- Ca2NiWO6 (space group P21/c): r2SCAN+U (remark: without LO-TO splitting) top optical phonon 829 cm-1
- ClLiO$_3$S (space group C2/m): r2SCANh (remark: without LO-TO splitting) top optical phonon 1331 cm-1
- CoO$_{10}$P$_2$V$_2$ (space group P2$_1$/c): r2SCAN+U (remark: without LO-TO splitting) top optical phonon 1144 cm-1
- La$_2$Mg$_3$O$_{12}$Sb$_2$Sr (space group P1): r2SCANh (remark: without LO-TO splitting) top optical phonon 731 cm-1